Relaxed structures from a DFT study of Pt(CH3)3Cp adsorbed on Si-terminated PtSi(011) (axes b < a < c) precovered with 5.7 I per nm²

They can include metastable forms and reference structures, such as a clean host or a free molecule. Learned potentials proposed many of the starting structures, and made any amorphous part.

A slab (C8H14I9Pt49Si48), relaxed in rev-vdW-DF2 with the first 48 atoms held:
128
Lattice="13.2958 0 0 -5.9615 11.8844 0 0 0 30" pbc="T T F"
Si 6.135 1.099 6
Si 12.101 1.52 6
Si 1.321 4.07 6
Si 7.286 4.491 6
Si -3.494 7.041 6
Si 2.472 7.462 6
Si 4.988 10.012 6
Si -2.342 10.433 6
Pt 3.877 0.831 6.859
Pt 8.06 2.352 6.859
Pt -0.938 3.802 6.859
Pt 3.245 5.323 6.859
Pt 7.544 6.773 6.859
Pt -1.569 8.294 6.859
Pt 2.729 9.744 6.859
Pt 6.912 11.265 6.859
Pt 10.164 0.376 7.21
Pt 1.167 1.826 7.21
Pt 5.35 3.347 7.21
Pt 9.648 4.797 7.21
Pt 0.535 6.318 7.21
Pt 4.834 7.768 7.21
Pt -4.279 9.289 7.21
Pt 0.019 10.739 7.21
Si 7.906 0.108 8.069
Si 10.422 2.658 8.069
Si 3.091 3.079 8.069
Si 5.607 5.629 8.069
Si -1.723 6.051 8.069
Si 0.793 8.601 8.069
Si 6.758 9.022 8.069
Si -4.021 11.572 8.069
Si 4.608 0.151 9.099
Si 7.124 2.701 9.099
Si -0.206 3.122 9.099
Si 2.31 5.672 9.099
Si 8.275 6.093 9.099
Si -2.505 8.643 9.099
Si 3.461 9.065 9.099
Si 5.977 11.615 9.099
Pt 0.567 0.984 9.958
Pt 4.866 2.433 9.958
Pt 9.049 3.955 9.958
Pt 0.051 5.405 9.958
Pt 4.234 6.926 9.958
Pt 8.533 8.376 9.958
Pt -0.58 9.897 9.958
Pt 3.719 11.347 9.958
Pt 6.953 0.462 10.284
Pt 11.166 1.96 10.316
Pt 2.123 3.442 10.257
Pt 6.367 4.926 10.273
Pt -2.689 6.41 10.265
Pt 1.553 7.927 10.289
Pt 5.798 9.373 10.268
Pt -3.265 10.873 10.272
Si 2.851 1.3 11.079
Si 8.93 1.634 11.124
Si -1.969 4.271 11.102
Si 4.118 4.622 11.081
Si 6.527 7.232 11.091
Si -0.697 7.594 11.081
Si 7.79 10.558 11.082
Si 1.709 10.223 11.171
Si 5.523 1.641 12.245
Si 4.394 10.539 12.221
Si -0.459 1.209 12.283
Si 8.038 4.203 12.281
Si 0.72 4.607 12.265
Si 3.23 7.181 12.283
Si 9.214 7.567 12.29
Si -1.607 10.12 12.272
Pt 1.535 2.405 13.041
Pt 0.341 11.273 13.016
Pt 5.679 3.947 13.064
Pt 10.042 5.363 13.064
Pt 0.907 6.922 13.059
Pt 5.225 8.338 13.062
Pt -3.927 9.883 13.064
Pt 3.563 0.438 13.172
Pt 10.515 0.914 13.176
Pt 7.853 1.972 13.187
Pt -1.228 3.388 13.184
Pt 3.016 4.886 13.167
Pt 7.247 6.367 13.187
Pt -1.77 7.837 13.18
Pt 6.703 10.812 13.178
Pt 2.49 9.367 13.29
Si 1.3 0.176 14.117
Si 3.788 2.729 14.1
Si -0.964 5.68 14.107
Si 4.961 6.116 14.115
Si 7.505 8.655 14.119
Si 0.204 9.07 14.124
Si 9.81 3.13 14.152
Si 3.277 11.289 14.557
I 7.192 0.657 15.597
I -0.172 5.144 16.395
I -0.67 9.236 16.447
I 0.682 0.521 16.481
I 4.211 2.407 16.528
I 9.365 3.683 16.536
I 4.249 6.435 16.459
I 8.108 8.162 16.467
I 4.403 10.585 16.672
H 1.516 10.651 18.731
H 8.847 1.093 18.838
C 1.117 11.612 19.042
C 7.795 0.965 19.082
C 5.729 0.003 19.445
C 6.907 1.994 19.507
H -1.035 11.158 19.524
H 7.149 3.048 19.616
C 5.621 1.39 19.733
H 4.725 1.904 20.073
Pt 7.143 0.453 21.272
H 3.604 11.358 21.555
H 9.577 1.243 21.876
H 0.954 9.788 21.869
C 9.045 0.298 22.062
C 0.712 10.696 22.439
H -0.364 10.716 22.663
H 7.145 2.557 22.862
C 6.709 1.554 22.971
H 9.026 0.104 23.141
H 5.617 1.631 23.067
H 1.275 10.69 23.38
H 7.116 1.081 23.874

A slab (C8H14I9Pt49Si48), relaxed in rev-vdW-DF2 with the first 48 atoms held:
128
Lattice="13.2958 0 0 -5.9615 11.8844 0 0 0 30" pbc="T T F"
Si 6.135 1.099 6
Si 12.101 1.52 6
Si 1.321 4.07 6
Si 7.286 4.491 6
Si -3.494 7.041 6
Si 2.472 7.462 6
Si 4.988 10.012 6
Si -2.342 10.433 6
Pt 3.877 0.831 6.859
Pt 8.06 2.352 6.859
Pt -0.938 3.802 6.859
Pt 3.245 5.323 6.859
Pt 7.544 6.773 6.859
Pt -1.569 8.294 6.859
Pt 2.729 9.744 6.859
Pt 6.912 11.265 6.859
Pt 10.164 0.376 7.21
Pt 1.167 1.826 7.21
Pt 5.35 3.347 7.21
Pt 9.648 4.797 7.21
Pt 0.535 6.318 7.21
Pt 4.834 7.768 7.21
Pt -4.279 9.289 7.21
Pt 0.019 10.739 7.21
Si 7.906 0.108 8.069
Si 10.422 2.658 8.069
Si 3.091 3.079 8.069
Si 5.607 5.629 8.069
Si -1.723 6.051 8.069
Si 0.793 8.601 8.069
Si 6.758 9.022 8.069
Si -4.021 11.572 8.069
Si 4.608 0.151 9.099
Si 7.124 2.701 9.099
Si -0.206 3.122 9.099
Si 2.31 5.672 9.099
Si 8.275 6.093 9.099
Si -2.505 8.643 9.099
Si 3.461 9.065 9.099
Si 5.977 11.615 9.099
Pt 0.567 0.984 9.958
Pt 4.866 2.433 9.958
Pt 9.049 3.955 9.958
Pt 0.051 5.405 9.958
Pt 4.234 6.926 9.958
Pt 8.533 8.376 9.958
Pt -0.58 9.897 9.958
Pt 3.719 11.347 9.958
Pt 6.953 0.464 10.285
Pt 11.165 1.961 10.316
Pt 2.124 3.442 10.255
Pt 6.367 4.925 10.274
Pt -2.688 6.411 10.267
Pt 1.552 7.926 10.286
Pt 5.798 9.373 10.265
Pt -3.264 10.873 10.274
Si 2.851 1.3 11.08
Si 8.929 1.635 11.13
Si -1.97 4.272 11.103
Si 4.118 4.622 11.081
Si 6.527 7.232 11.088
Si -0.698 7.595 11.083
Si 7.79 10.559 11.079
Si 1.708 10.223 11.166
Si 5.523 1.64 12.247
Si 4.393 10.542 12.22
Si -0.461 1.214 12.28
Si 8.038 4.206 12.283
Si 0.719 4.608 12.264
Si 3.228 7.179 12.281
Si 9.213 7.57 12.291
Si -1.61 10.12 12.275
Pt 1.536 2.408 13.035
Pt 0.34 11.273 13.011
Pt 5.678 3.945 13.068
Pt 10.041 5.367 13.067
Pt 0.907 6.925 13.054
Pt 5.221 8.34 13.055
Pt -3.93 9.885 13.069
Pt 3.562 0.438 13.175
Pt 10.511 0.92 13.173
Pt 7.851 1.977 13.194
Pt -1.23 3.391 13.184
Pt 3.016 4.885 13.166
Pt 7.244 6.368 13.185
Pt -1.772 7.84 13.184
Pt 6.698 10.815 13.17
Pt 2.488 9.37 13.283
Si 1.294 0.181 14.113
Si 3.787 2.728 14.101
Si -0.963 5.683 14.106
Si 4.959 6.118 14.114
Si 7.495 8.657 14.108
Si 0.206 9.071 14.125
Si 9.809 3.136 14.16
Si 3.264 11.296 14.549
I 7.191 0.67 15.616
I -0.153 5.123 16.383
I 0.621 0.548 16.452
I 4.153 2.404 16.54
I 9.386 3.697 16.544
I 4.244 6.432 16.456
I 8.064 8.2 16.468
I -0.579 9.226 16.475
I 4.375 10.566 16.654
H -2.614 7.111 17.973
H -3.144 10.205 18.084
C -2.575 7.089 19.059
C -3.347 10.474 19.13
H -4.435 10.489 19.296
H -2.941 11.477 19.324
H -0.46 10.428 19.358
H -0.377 7.042 19.462
H 8.544 7.087 19.661
C -1.395 7.041 19.847
C 9.592 7.081 19.95
Pt -2.49 9.054 20.373
C -0.844 10.312 20.382
H -1.097 11.302 20.782
H -0.067 9.857 21.013
C -1.773 7 21.23
C -3.201 7.019 21.281
H -3.141 11.316 21.643
C -3.228 10.251 21.89
H -4.288 10.004 22.042
H -1.099 6.932 22.08
H 9.493 7.01 22.186
H -2.662 10.045 22.81

A slab (C8H14I9Pt49Si48), relaxed in rev-vdW-DF2 with the first 48 atoms held:
128
Lattice="13.2958 0 0 -5.9615 11.8844 0 0 0 30" pbc="T T F"
Si 6.135 1.099 6
Si 12.101 1.52 6
Si 1.321 4.07 6
Si 7.286 4.491 6
Si -3.494 7.041 6
Si 2.472 7.462 6
Si 4.988 10.012 6
Si -2.342 10.433 6
Pt 3.877 0.831 6.859
Pt 8.06 2.352 6.859
Pt -0.938 3.802 6.859
Pt 3.245 5.323 6.859
Pt 7.544 6.773 6.859
Pt -1.569 8.294 6.859
Pt 2.729 9.744 6.859
Pt 6.912 11.265 6.859
Pt 10.164 0.376 7.21
Pt 1.167 1.826 7.21
Pt 5.35 3.347 7.21
Pt 9.648 4.797 7.21
Pt 0.535 6.318 7.21
Pt 4.834 7.768 7.21
Pt -4.279 9.289 7.21
Pt 0.019 10.739 7.21
Si 7.906 0.108 8.069
Si 10.422 2.658 8.069
Si 3.091 3.079 8.069
Si 5.607 5.629 8.069
Si -1.723 6.051 8.069
Si 0.793 8.601 8.069
Si 6.758 9.022 8.069
Si -4.021 11.572 8.069
Si 4.608 0.151 9.099
Si 7.124 2.701 9.099
Si -0.206 3.122 9.099
Si 2.31 5.672 9.099
Si 8.275 6.093 9.099
Si -2.505 8.643 9.099
Si 3.461 9.065 9.099
Si 5.977 11.615 9.099
Pt 0.567 0.984 9.958
Pt 4.866 2.433 9.958
Pt 9.049 3.955 9.958
Pt 0.051 5.405 9.958
Pt 4.234 6.926 9.958
Pt 8.533 8.376 9.958
Pt -0.58 9.897 9.958
Pt 3.719 11.347 9.958
Pt 6.953 0.462 10.284
Pt 11.167 1.96 10.316
Pt 2.123 3.442 10.257
Pt 6.367 4.926 10.272
Pt -2.689 6.411 10.266
Pt 1.553 7.927 10.289
Pt 5.798 9.373 10.268
Pt -3.265 10.872 10.272
Si 2.851 1.299 11.078
Si 8.93 1.634 11.124
Si -1.969 4.271 11.103
Si 4.118 4.622 11.08
Si 6.527 7.232 11.091
Si -0.697 7.594 11.082
Si 7.791 10.558 11.082
Si 1.709 10.224 11.171
Si 5.525 1.641 12.245
Si 4.395 10.539 12.22
Si -0.459 1.21 12.283
Si 8.039 4.205 12.281
Si 0.72 4.609 12.265
Si 3.231 7.181 12.283
Si 9.215 7.568 12.29
Si -1.605 10.121 12.273
Pt 1.535 2.406 13.04
Pt 0.343 11.274 13.017
Pt 5.679 3.948 13.063
Pt 10.043 5.364 13.065
Pt 0.908 6.923 13.06
Pt 5.226 8.338 13.061
Pt -3.925 9.883 13.064
Pt 3.563 0.439 13.171
Pt 10.516 0.915 13.176
Pt 7.854 1.974 13.186
Pt -1.227 3.39 13.184
Pt 3.016 4.886 13.166
Pt 7.248 6.368 13.187
Pt -1.769 7.839 13.182
Pt 6.704 10.813 13.178
Pt 2.49 9.367 13.289
Si 1.3 0.177 14.116
Si 3.788 2.729 14.097
Si -0.963 5.682 14.109
Si 4.962 6.117 14.114
Si 7.506 8.655 14.119
Si 0.205 9.072 14.128
Si 9.811 3.131 14.152
Si 3.279 11.287 14.556
I 7.195 0.658 15.594
I -0.167 5.15 16.396
I 0.683 0.521 16.48
I 4.211 2.408 16.524
I 9.379 3.682 16.539
I 4.254 6.433 16.46
I 8.115 8.16 16.466
I -0.639 9.251 16.461
I 4.411 10.573 16.665
H 8.836 1.03 18.64
C 7.815 0.897 18.989
H 1.62 10.553 19.014
C 1.182 11.536 19.175
C 6.884 1.942 19.319
H 7.082 3.011 19.276
C -0.149 11.795 19.619
C 5.659 1.337 19.706
H -0.914 11.053 19.827
H 4.762 1.861 20.026
Pt 7.296 0.693 21.269
H 9.574 1.95 21.673
H 3.282 10.869 21.71
C 8.624 1.961 22.225
H 8.206 2.977 22.222
H 1.709 10.143 22.191
C 2.333 11.048 22.235
H 5.371 0.119 22.968
C 6.182 0.86 23.005
H 5.758 1.873 23.055
H 8.806 1.652 23.262
H 2.541 11.291 23.284
H 6.792 0.682 23.899

A slab (C8H14I9Pt49Si48), relaxed in rev-vdW-DF2 with the first 48 atoms held:
128
Lattice="13.2958 0 0 -5.9615 11.8844 0 0 0 30" pbc="T T F"
Si 6.135 1.099 6
Si 12.101 1.52 6
Si 1.321 4.07 6
Si 7.286 4.491 6
Si -3.494 7.041 6
Si 2.472 7.462 6
Si 4.988 10.012 6
Si -2.342 10.433 6
Pt 3.877 0.831 6.859
Pt 8.06 2.352 6.859
Pt -0.938 3.802 6.859
Pt 3.245 5.323 6.859
Pt 7.544 6.773 6.859
Pt -1.569 8.294 6.859
Pt 2.729 9.744 6.859
Pt 6.912 11.265 6.859
Pt 10.164 0.376 7.21
Pt 1.167 1.826 7.21
Pt 5.35 3.347 7.21
Pt 9.648 4.797 7.21
Pt 0.535 6.318 7.21
Pt 4.834 7.768 7.21
Pt -4.279 9.289 7.21
Pt 0.019 10.739 7.21
Si 7.906 0.108 8.069
Si 10.422 2.658 8.069
Si 3.091 3.079 8.069
Si 5.607 5.629 8.069
Si -1.723 6.051 8.069
Si 0.793 8.601 8.069
Si 6.758 9.022 8.069
Si -4.021 11.572 8.069
Si 4.608 0.151 9.099
Si 7.124 2.701 9.099
Si -0.206 3.122 9.099
Si 2.31 5.672 9.099
Si 8.275 6.093 9.099
Si -2.505 8.643 9.099
Si 3.461 9.065 9.099
Si 5.977 11.615 9.099
Pt 0.567 0.984 9.958
Pt 4.866 2.433 9.958
Pt 9.049 3.955 9.958
Pt 0.051 5.405 9.958
Pt 4.234 6.926 9.958
Pt 8.533 8.376 9.958
Pt -0.58 9.897 9.958
Pt 3.719 11.347 9.958
Pt 6.953 0.462 10.287
Pt 11.166 1.96 10.318
Pt 2.122 3.44 10.255
Pt 6.368 4.925 10.27
Pt -2.688 6.411 10.267
Pt 1.552 7.927 10.289
Pt 5.798 9.374 10.264
Pt -3.265 10.873 10.274
Si 2.851 1.299 11.081
Si 8.93 1.633 11.128
Si -1.969 4.271 11.103
Si 4.117 4.621 11.075
Si 6.529 7.233 11.086
Si -0.697 7.595 11.085
Si 7.79 10.559 11.081
Si 1.708 10.223 11.173
Si 5.525 1.636 12.245
Si 4.392 10.543 12.222
Si -0.46 1.211 12.284
Si 8.04 4.202 12.28
Si 0.716 4.607 12.266
Si 3.227 7.182 12.279
Si 9.217 7.57 12.29
Si -1.607 10.12 12.275
Pt 1.535 2.406 13.04
Pt 5.23 8.342 13.046
Pt 0.34 11.268 13.019
Pt 5.681 3.944 13.058
Pt 10.041 5.366 13.064
Pt 0.906 6.922 13.06
Pt -3.926 9.883 13.069
Pt 3.564 0.438 13.176
Pt 10.513 0.915 13.181
Pt 7.855 1.975 13.191
Pt -1.231 3.389 13.186
Pt 3.015 4.883 13.159
Pt 7.252 6.368 13.181
Pt -1.769 7.841 13.186
Pt 6.704 10.814 13.177
Pt 2.49 9.367 13.29
Si 1.299 0.178 14.119
Si 3.791 2.729 14.096
Si -0.968 5.681 14.109
Si 4.963 6.118 14.088
Si 7.503 8.655 14.119
Si 0.208 9.068 14.137
Si 9.809 3.135 14.161
Si 3.281 11.284 14.564
I 7.197 0.663 15.609
I -0.19 5.144 16.399
I 4.25 6.456 16.412
I 0.664 0.528 16.477
I 4.189 2.448 16.54
I 9.35 3.698 16.537
I 8.076 8.16 16.472
I -0.576 9.225 16.494
I 4.381 10.572 16.685
H 2.475 4.521 18.402
H 1.959 7.17 18.504
H 5.67 4.963 18.677
H 4.658 8.251 19.026
C 2.302 5.104 19.304
C 2.038 6.499 19.358
H 6.19 7.526 19.6
C 5.673 4.97 19.776
C 5.163 7.79 19.888
H 6.635 5.368 20.128
H 5.55 3.945 20.154
Pt 4.085 6.113 20.465
C 2.306 4.596 20.648
C 1.878 6.872 20.736
H 5.193 8.511 20.716
H 2.455 3.561 20.942
H 1.644 7.866 21.107
C 2.035 5.692 21.519
H 6.234 6.57 21.988
C 5.206 6.249 22.198
H 1.985 5.64 22.604
H 5.226 5.265 22.686
H 4.727 6.983 22.86

A slab (C8H14I9Pt49Si48), relaxed in rev-vdW-DF2 with the first 48 atoms held:
128
Lattice="13.2958 0 0 -5.9615 11.8844 0 0 0 30" pbc="T T F"
Si 6.135 1.099 6
Si 12.101 1.52 6
Si 1.321 4.07 6
Si 7.286 4.491 6
Si -3.494 7.041 6
Si 2.472 7.462 6
Si 4.988 10.012 6
Si -2.342 10.433 6
Pt 3.877 0.831 6.859
Pt 8.06 2.352 6.859
Pt -0.938 3.802 6.859
Pt 3.245 5.323 6.859
Pt 7.544 6.773 6.859
Pt -1.569 8.294 6.859
Pt 2.729 9.744 6.859
Pt 6.912 11.265 6.859
Pt 10.164 0.376 7.21
Pt 1.167 1.826 7.21
Pt 5.35 3.347 7.21
Pt 9.648 4.797 7.21
Pt 0.535 6.318 7.21
Pt 4.834 7.768 7.21
Pt -4.279 9.289 7.21
Pt 0.019 10.739 7.21
Si 7.906 0.108 8.069
Si 10.422 2.658 8.069
Si 3.091 3.079 8.069
Si 5.607 5.629 8.069
Si -1.723 6.051 8.069
Si 0.793 8.601 8.069
Si 6.758 9.022 8.069
Si -4.021 11.572 8.069
Si 4.608 0.151 9.099
Si 7.124 2.701 9.099
Si -0.206 3.122 9.099
Si 2.31 5.672 9.099
Si 8.275 6.093 9.099
Si -2.505 8.643 9.099
Si 3.461 9.065 9.099
Si 5.977 11.615 9.099
Pt 0.567 0.984 9.958
Pt 4.866 2.433 9.958
Pt 9.049 3.955 9.958
Pt 0.051 5.405 9.958
Pt 4.234 6.926 9.958
Pt 8.533 8.376 9.958
Pt -0.58 9.897 9.958
Pt 3.719 11.347 9.958
Pt 6.953 0.463 10.285
Pt 11.166 1.961 10.313
Pt 2.124 3.442 10.257
Pt 6.367 4.925 10.273
Pt -2.689 6.411 10.266
Pt 1.552 7.926 10.289
Pt 5.799 9.373 10.267
Pt -3.265 10.873 10.272
Si 2.852 1.299 11.078
Si 8.93 1.635 11.127
Si -1.969 4.272 11.101
Si 4.119 4.622 11.08
Si 6.527 7.232 11.091
Si -0.697 7.594 11.083
Si 7.791 10.559 11.082
Si 1.708 10.223 11.169
Si 5.526 1.64 12.246
Si 4.396 10.539 12.22
Si -0.458 1.211 12.282
Si 8.039 4.204 12.283
Si 0.72 4.61 12.265
Si 3.23 7.182 12.282
Si 9.215 7.569 12.29
Si -1.605 10.121 12.274
Pt 1.535 2.407 13.039
Pt 0.342 11.274 13.02
Pt 5.68 3.947 13.065
Pt 10.044 5.365 13.065
Pt 0.907 6.925 13.06
Pt 5.226 8.339 13.058
Pt -3.925 9.884 13.065
Pt 3.564 0.439 13.173
Pt 10.515 0.92 13.166
Pt 7.854 1.973 13.193
Pt -1.226 3.39 13.183
Pt 3.016 4.888 13.165
Pt 7.248 6.368 13.187
Pt -1.769 7.84 13.183
Pt 6.704 10.814 13.178
Pt 2.488 9.37 13.287
Si 1.3 0.178 14.117
Si 3.788 2.73 14.092
Si -0.963 5.682 14.109
Si 4.961 6.119 14.114
Si 7.506 8.656 14.118
Si 0.204 9.073 14.13
Si 9.813 3.134 14.153
Si 3.264 11.302 14.541
I 7.199 0.669 15.621
I -0.165 5.143 16.393
I 0.68 0.523 16.48
I 4.173 2.446 16.532
I 9.385 3.663 16.541
I 4.251 6.449 16.457
I 8.111 8.163 16.466
I -0.634 9.235 16.469
I 4.423 10.58 16.622
H 5.397 0.208 18.777
C 6.415 0.431 19.09
H 6.461 2.689 19.119
C 6.965 1.742 19.293
H 1.35 10.275 19.317
C 1.457 11.354 19.391
C 8.321 1.57 19.717
C 8.605 0.179 19.784
H 9.014 2.371 19.965
H 3.593 11.615 20.064
Pt 6.924 0.641 21.367
H 4.45 1.502 21.602
H -1.465 11.603 21.818
C 4.983 0.669 22.081
H 1.025 10.099 22.388
H 6.964 2.973 22.596
C 1.295 11.077 22.809
C 7.343 1.983 22.885
H 8.434 2.027 23.017
H 2.36 11.081 23.08
H 4.949 0.8 23.169
H 0.695 11.258 23.709
H 6.881 1.683 23.834
